Simulation summary

Ni(111) clean surface, reaction SiMe3(NMe2) → SiMe3* + NMe2* (dissociative adsorption), 0.83 nm² cell | RPBE//r²SCAN+rVV10 (remark: r2SCAN+rVV10 missed its lab check on barriers; a lower path may exist; other bonds change too; the saddle covers only part of the step; the saddle may be that of another motion) | E_a (relative to the adsorbed state): 1.38 eV | E_TS − E(separated reactants): 2.05 eV | barrier for the reverse reaction: 0.94 eV | maximum uphill energy along the reaction pathway, from any state to any later one: 2.05 eV